Computed values

Formula; Space group; Case; Theory; Remark; Result
Mg4Ca3Ge4; C2/m; Zn-on-Ge substitution (ZnGe) (6-fold site), 1 in 12; optB88-vdW; doubtful: it includes the strain energy of another functional's geometry; energy of substitution 1.1 eV
Zn3Al; P4/mmm; (110) surface, 5.9 Å film; DFT (PBEsol); -; surface formation energy 1.1 J/m²
chalcopyrite GaCuS2; -; Ta-on-Ga substitution (TaGa), 1 in 8; DFT (PBEsol); -; "total spin moment ms of the cell 1.926 μB; maximum site-projected spin moment 1.015 μB"
BiSb2Te3; P-3m1; -; r2SCAN+D3(BJ); -; theoretical occupied-unoccupied gap 0.019 eV
In6Ir4Sr(001) surface; I-42m; 5.0 Å film; MS0; -; DOS within ~0.2 eV of EF 1.083 states/eV per atom
Ba6NiAu; P-31c; -; hybrid DFT (HSE06); -; theoretical bandgap energy 0.0 eV
Ge2ZrF8; C2/m; two-dimensional (2D) nanosheet, 2 layers; rVV10; -; theoretical smallest direct gap 4.705 eV
RuMoTa4C2N4; Cm; -; LAK; -; DOS within ~0.4 eV of EF 0.397 states/eV per atom
Ta5Zr3C8; Cm; neutral Ta monovacancy (VTa) (site 2 of 5), 48-atom cell; DFT (PBEsol); -; DOS within ~0.4 eV of EF 0.260 states/eV per atom
CuPtCo(100) surface; I4mm; 4.0 Å film; hybrid DFT (HSE06); -; theoretical bandgap energy 0.0 eV
ordered In3Te2Se0.5S1.5; P1; -; DFT (r2SCAN); -; "ρ 5.984 g/cm^3; mean distance to the closest neighbouring atom 2.750 angstrom; unit-cell edge length a 6.968 angstrom; cell length b 8.104 angstrom; lattice parameter c 8.189 angstrom; average distance from S to its 5 nearest neighbors 2.797 angstrom"
Mo2BC; Cmcm; P-on-C substitution (PC), 1 in 8; DFT (PBEsol); -; DOS within ~0.4 eV of EF 0.386 states/eV per atom
W2TaTi(110) surface; F-43m; 9.0 Å film; N12; -; DOS within ~0.2 eV of EF 1.237 states/eV per atom
TaVO4(001) surface; P21/c; 5.0 Å film; DFT (PBEsol); -; surface formation energy 1.3 J/m²
GaAu2Y3(110) surface; P4/mmm; 5.0 Å film; r2SCAN+SOC; -; DOS within ~0.2 eV of EF 1.179 states/eV per atom
CuZrSiAs; P4/nmm; -; DFT (r2SCAN); -; DOS within ~0.4 eV of EF 0.190 states/eV per atom
HgCd5S2Te4; P3m1; -; PBEsol+D3; -; theoretical occupied-unoccupied gap 0.000 eV
Al4InBP6; Cm; -; DFT (PBEsol); -; harmonic average of the effective mass of holes over crystal directions 0.316 m_0
HCuTlSeO5; P21/m; Sn-on-Tl substitution (SnTl), 1 in 4; hybrid DFT (HSE06); not the ground state; "theoretical largest gap near EF 2.264 eV; theoretical occupied-unoccupied gap 0.316 eV; total spin moment ms of the cell 3 μB; maximum site-projected spin moment 0.779 μB"
Pd3RhCa2Ge4; P-4m2; neutral Ca monovacancy (VCa), 40-atom cell; DFT (r2SCAN); -; "mean outward NN displacement Δr around the defect -0.017 angstrom; largest displacement of a host atom 0.107 angstrom"
TmAuSn; F-43m; (110) surface, 4.7 Å film; DFT (PBEsol); -; "DOS within ~0.2 eV of EF 3.672 states/eV per atom; spin polarization P close to the Fermi level -78.32 %; maximum site-projected spin moment 1.278 μB"
CrN; I4/mmm; Sb substituting for Cr, 1 in 16; MACE-MPA-0 (machine-learned potential); -; energy of substitution 3.2 eV
TaVPt14; P4/mmm; neutral Pt vacancy (site 2 of 5), 32-atom cell; DFT (r2SCAN); -; DOS within ~0.4 eV of EF 0.911 states/eV per atom
In2S2Se; C2/c; -; PET-OMAD-S (machine-learned potential); -; "GH 22.34 GPa; Young's modulus (Voigt–Reuss–Hill average) 60.76 GPa; polycrystalline Poisson's ratio ν (Hill average) 0.360; longitudinal wave velocity of the polycrystalline aggregate 4.364 km/s; transverse acoustic velocity vT in polycrystalline form 2.041 km/s; ΘD (elastic) 240.3 K"